First-principles data

According to r2SCAN+rVV10//rev-vdW-DF2, the reaction Ni(dmap)2* → Ni(CH3N(CH3)CH2C(CH3)O)(dmap)* + H* on Ni/Si-terminated NiSi(111) precovered with 2.6 H per nm² (1.54 nm² cell, dmap: 1-dimethylamino-2-propoxide) (remark: the same calculation in rev-vdW-DF2 missed its lab check on clean surfaces' barriers; the layer rearranges into a higher form than its reference, and a lower one may exist; the clean surface was searched harder than the layer) has an energy of the transition state less that on the clean surface, both relative to the gas of 0.70 eV. At the DFT-HSE06 level, H at an interstitial site in CdTe (total spin moment of 1 μB in the 0 charge state and 0 μB in the -1 charge state) (remark: one charge is never the lowest (negative U); one vibration describes it poorly; such values missed their lab check) shows a Huang Rhys factor (charge 0, from the geometry of charge -1) of 60, an effective phonon energy (charge 0, along the 0/-1 configuration coordinate) of 12 meV, an effective phonon energy (charge -1, along the 0/-1 configuration coordinate) of 15 meV and an emission width at 0 K (hole capture at charge -1) of 0.09 eV. At the rev-vdW-DF2 level, MoO<sub>2</sub>Br<sub>2</sub> on the Si-terminated (110) surface of Mo<sub>3</sub>Si precovered with 17.7 Mo/nm² (slab area 1.35 × 10⁻¹⁴ cm² per cell) (remark: it may split as it lands) shows a net Bader charge on the adsorbate of -2.11 e, a work function change on adsorption of 0.60 eV and a highest harmonic wavenumber of the adsorbate of 632 cm-1. At the LDA on r2SCAN+rVV10 geometries level, a shorted FeCAP made of (001)-oriented Pca21 HfO<sub>2</sub> and Rh(111) electrodes (8 cation layers thick, fcc Rh strained to match the film, abrupt interfaces, single domain, polarization referenced to cubic fluorite) (remark: not checked against measurements; the electrode is strained by up to 5.8%) shows an out-of-plane electric field in the film (negative if it opposes the polarization) of 3.8 MV/cm. At the DFT-r2SCAN level, interstitial O near the interface of amorphous SiO2 on amorphous InGaZnO4 (model 2) (6.3 Å into the amorphous InGaZnO4 from interface 2, bonded to 1 Ga + 1 In + 1 Zn at charge +2, bonded to 1 Ga + 1 In + 1 Zn at charge -2, Fermi level at the VBM of amorphous InGaZnO4, against O2 molecules) (remark: one site in one model; the defect moves or rebonds away from this site; its depth differs with its charge; not checked against measurements) shows a formation energy (charge -1) of 1.85 eV. At the r2SCAN ΔSCF on r2SCAN+rVV10 geometries level, a B atom (bonded to 4 H and B; 2.5 Å above the adsorbate-free surface's top heavy atom) of intact adsorbed B2H6 on fluorinated m-HfO<sub>2</sub>(001) with 7.6 bridging F/nm² (surface coverage 0.95 nm⁻²) (remark: its lab check passed, but had no case like this; one of several forms of this termination; the surface is metastable, as it has a lower form; at best metastable, as a reacted form is lower) shows a core-level B 1s binding energy (from the vacuum level of the adsorbate-free surface, calibrated to one measured line) of 196.10 eV. At the r2SCAN + Landauer transport level, Co at the Σ7 (321)[-111] symmetric tilt grain boundary in fcc Ir (substituting for Ir, 1.21 solute atoms per nm²) (remark: this method missed its lab check on pure metals' clean boundaries; what a magnetic solute adds depends strongly on the functional; may not be converged) shows a specific resistance added to the clean boundary's of 0.048 fΩ m², a specific resistance of 0.803 fΩ m², a mean electron reflection probability of 61.7 % and a Landauer conductance per area of 0.7679 ×10¹⁵ S/m². According to ωB97M-V/SMD//B3LYP-D4 with no outer waters and a literature proton hydration energy, the aqueous equilibrium [Ca(HSO4)(H2O)7]⁺ ⇌ [Ca(SO4)(H2O)7] + H⁺ (ligand, in any protonation state: sulfate) (remark: this method missed its lab check; the method's mean absolute error on like measurements is 4.1 log units) has a pKa at 25 °C of 0.3 and a standard Gibbs energy of reaction at 25 °C of 1.6 kJ/mol. At the r2SCAN+rVV10 level, the band of the bend of OH bonded to Si (mixed with the Si-O stretch of OH bonded to Si; motion of the slab's own bonds; the lower in wavenumber of 2 such; one mode per cell) at the reacting site before the step O-SiMe3* + BCl3 → O-BCl2* + SiMe3Cl (earlier: SiMe3(NMe2) binds at O-H and loses NMe2 as HNMe2) on α-cristobalite SiO2(101) with 4.9 single silanols per nm² (1.6 nm² cell) shows a share of the named motion in the band of 39 %. According to rev-vdW-DF2, the reaction cyclo[C(CH3)CH2CH2CHCH]* → MeCpH* + H* on Si-terminated HfSi(210) (axes b < c < a) (MeCpH: 1-methylcyclopentadiene) (remark: this method missed its lab check) has an activation barrier from the adsorbed reactant of 0.54 eV. According to LAK on r2SCAN geometries, a Ga atom (bonded to 5 O; 2.77 Å from the defect) (the higher in coupling of 2 such) at interstitial H (charge +1; as a hydroxyl; nearest metals Ga at 2.3 Å, In at 2.6 Å, Ga at 2.8 Å, Ga at 2.8 Å and Ga at 2.9 Å) in amorphous In-Ga-Zn-O (In:Ga:Zn = 1:2:1) (remark: such values missed their lab check; a learned potential made the glass) has a quadrupole coupling C_Q of ⁷¹Ga of -20.3 MHz. According to HSE06-D3(BJ)//r2SCAN+rVV10, the reaction H2O → OH* + H* (dissociative adsorption) on bare Si(100) in the buckled-dimer p(2×2) phase (simulation box cross-sectional area: 1.18 nm2) (remark: its k-points omit Γ, so the gap may be too wide) has a calculated gap of the thin slab with its surface states (before the step) of 0.80 eV, a highest occupied level of the slab (before the step, relative to vacuum) of -5.51 eV, a lowest unoccupied level of the slab (before the step, relative to vacuum) of -4.71 eV and a calculated gap of the thin slab with its surface states (at the transition state) of 0.83 eV. According to optB88-vdW//rev-vdW-DF2, the reaction MoOBr4* → MoBr4* + O* on Mo/Si-terminated tetragonal MoSi2(110) (remark: the same calculation in rev-vdW-DF2 missed its lab check) has an activation barrier from the adsorbed reactant of 0.70 eV and an energy of the transition state relative to the gas-phase reactant of -4.82 eV. At the HSE06//r2SCAN+rVV10 level, the reaction 1/2 I2(g) → I(surface) on initially unpassivated 4H-SiC(11-20) with 1.9 nm⁻² adsorbed I (periodic surface cell, 1.07 nm² in area) (remark: r2SCAN+rVV10 missed its lab check on metals) shows a mean reaction energy (from zero up to this coverage) of -1.29 eV. At the optB88-vdW//rev-vdW-DF2 level, breakdown of Al(CH<sub>3</sub>)<sub>3</sub>* into Al(CH<sub>3</sub>)<sub>2</sub>* and CH<sub>3</sub>* on an Mo(321) surface carrying a preadsorbed Al layer of 5.4 atoms per nm² (slab area 1.11 × 10⁻¹⁴ cm² per cell) (remark: the same calculation in rev-vdW-DF2 missed its lab check on clean surfaces' barriers; the barrier may be too low, as DFT didn't follow the whole path) shows an energy of the transition state relative to the gas-phase reactant of -1.48 eV. According to HISS, Al on Si's site near the interface of SiO2 on the polar faces of 4H-SiC (0.6 Å into the 4H-SiC from interface 1, the Si face, (0001), of 4H-SiC against SiO2) (remark: one site in one model; shallow levels aren't counted) has a stable charge with the Fermi level at the VBM of 4H-SiC of 0.00 e and a stable charge with the Fermi level at the CBM of 4H-SiC of -1 e. At the DD-PBE0 on HSE06 geometries level, a defect pair of Sn on the Ga site and a Ga vacancy defect in GaN (charge 0, spin 1, about Cs symmetry, nucleus: Sn with 4 N at 1.98 to 2.11 Å, part of the defect, 4.62 Å from the atom with the most spin) shows a net spin on the atom (in its Voronoi cell) of 0.001 electrons. According to rev-vdW-DF2, the reaction Ru(C2H5)Cp(CO)2* + O* → Ru(cyclo[CCHCHCHCH])(C2H5)(CO)2* + OH* on Ru(10-11) (remark: this method missed its lab check) has an activation barrier from the separately adsorbed reactants of 0.94 eV. According to r2SCAN+rVV10, the etch step (*Ge)GeF3 + F(g) → *Ge• + GeF4(g) (F• breaking the last Ge-Ge back bond; once the site has reacted with 2 HF) on Ge(110) with a full layer of H, one on each top Ge atom (periodic surface cell, 1.36 nm² in area) (remark: this method missed its lab check on barriers; no saddle was found; semilocal DFT tends to lower or remove radicals' barriers) has an activation barrier (from the start of the path) of 0.00 eV and an overall barrier (largest rise from any state to a later one, desorption included) of 0.31 eV. At the DFT-r2SCAN level, VSi2 [P6222] (C40 structure, in tension along [2-1-10], other stresses relaxed) (remark: run without spin, though a magnetic state lies lower at the highest stress) shows a true tensile stress (at 1% tensile strain) of 3.67 GPa, a true tensile stress (at 2.5% tensile strain) of 8.65 GPa, a true tensile stress (at 5% tensile strain) of 15.7 GPa, a true tensile stress (at 7.5% tensile strain) of 21.3 GPa, a true tensile stress (at 10% tensile strain) of 25.5 GPa and a true tensile stress (at 12.5% tensile strain) of 28.5 GPa. At the HSE06 on r2SCAN geometries level, Au_i in amorphous Al<sub>2</sub>O<sub>3</sub> (-1 charge state, Fermi level at the middle of the gap, averaged over supercells using the most stable site in each) (remark: not checked against measurements; a learned potential made the glass) shows a solution energy (against a free Au atom) of 0.38 eV. At the HSE06 on r2SCAN geometries level, an O atom (bonded to 2 Ga and 2 Zn at 1.88 to 2.13 Å) (the higher in coupling of 2 such) in amorphous oxide of Ga and Zn in the atomic ratio 2:1 (no defects, quench #3) (remark: such values missed their lab check; a learned potential made the glass) shows a quadrupole coupling C_Q of ¹⁷O of 3.02 MHz. According to r2SCAN ΔSCF on HSE06 geometries, a Si atom (bonded to 3 Si at 2.35 to 2.39 Å and 1 As at 2.45 Å; bonded to the added As; 0.9 Å into the Si from the interface) at a Si dangling bond (backed by two O and one Si) with As in place of the Si (charge 0; 1.5 Å into the amorphous SiO2 from the interface) in a stack of SiO<sub>2</sub>-covered Si(110) (remark: atoms' shifts narrowly missed their lab check; one small model of the interface; the frozen core made Si's shifts 12% too large in test molecules) has a core-level Si 2p binding-energy shift (relative to the mean line inside the Si without the defect) of -0.08 eV. According to DFT-r2SCAN, Pca2₁ Hf<sub>0.5</sub>Zr<sub>0.5</sub>O<sub>2</sub> with 3.12% Sr on cation sites, compensated by vacancies on 1.56% of O sites (epitaxial constraint: polar phase (001), biaxial strain -3%, orientation of lowest energy for this phase, 1 SQS, Zr<sub>16</sub>Hf<sub>15</sub>SrO<sub>63</sub>) (remark: not checked against measurements) has a shortest edge of the pseudocubic cell of 4.905 Å, a middle edge of the pseudocubic cell of 5.119 Å and a longest edge of the pseudocubic cell of 5.335 Å.